N12 run on HfAlSi (P3₂12, #153) (remark: without LO-TO splitting) finished: top zone-centre optical mode = 334 cm-1
HSE06 run on Sr₂CuInO₃S (P4/nmm, #129), biaxial ε_∥ = +1.6%, (001) plane (remark: without LO-TO splitting) finished: top zone-centre optical mode = 625 cm-1
PET-OMat-S (machine-learned potential) run on V₂TaSn (Cmcm, #63) (remark: without LO-TO splitting) finished: top zone-centre optical mode = 272 cm-1
MACE-MPA-0 (machine-learned potential) run on ordered CdS₀.₂₅Se₀.₅Te₀.₂₅ (R3m, #160), +2% biaxial strain parallel to (101̄0), zero out-of-plane strain (remark: without LO-TO splitting) finished: top zone-centre optical mode = 234 cm-1